Calculated properties

Compound, Case, Theory, Hirshfeld charge on Ti [e], Hirshfeld charge of the cyclopentadienyl ligand [e], Hirshfeld charge per hydroxo ligand [e], Unpaired spin population on titanium from Hirshfeld analysis, Hirshfeld spin on Cp, Hirshfeld spin population ρ_s of each hydroxo group
gaseous TiCp(OH)2, name: (cyclopentadienyl)dihydroxotitanium, ωB97X-D3(BJ), 0.46, -0.02, -0.22, 0.94, 0.06, 0.00